With r2SCAN, we obtain for the (11-20) face of AgAuIn2O4 (space group P-6m2) (8.2 Å thick film) (remark: doubtful: so small a gap may close between the k-points) a theoretical energy gap of 0.08 eV. With HSE06@PBE, we obtain for the (1 0 0) face of Ga2AlSb3 (space group Imm2) (4.4 Å thick film) a theoretical energy gap of 1.68 eV. Calculations on Ga substituting for Zn in Zn3Al2S6 (space group R3) (1 in 9) with PBEsol yield a substitution energy of 1.55 eV. With PBEsol, we obtain for a neutral Bi vacancy defect in K2Hg2BiSb (space group P-6m2) (24-site supercell) (remark: doubtful: the moment doesn't fit the electron count, so bands are partly filled on this k-mesh) a net spin magnetisation per cell of 0.777 Bohr magnetons and a highest spin moment of any atom of 0.044 Bohr magnetons. In the lab, MoS2 (P63/mmc) shows an electron affinity of 4 eV. Calculations on a free-standing 2D crystal of rhombohedral molybdenum disulphide (1-layer slab) with r2SCAN yield an electron affinity of 4.27 eV. Experiment gives CaMoO4 (I41/a) a formation enthalpy of -372.3 kcal/mol (298 K). With r2SCAN, we obtain for CaMoO4 (space group I41/amd) a formation enthalpy of -2.75 eV atom⁻¹. Calculations on ordered Hf0.25Zr0.25Ti0.5O2 (space group Pm) with WC yield an energy of mixing ΔE_mix (reference states: ZrTiO4 and HfTiO4, both in space group Pmc21) of 0.057 meV/atom. Calculations on AlB3Sb2As2 (space group Pm) with MACE-MPA-0 (machine-learned potential) yield a polycrystalline P-wave velocity of 5.163 km s⁻¹, a transverse wave speed cT in a polycrystalline solid of 2.671 km s⁻¹ and a ΘD (elastic) of 336.4 K.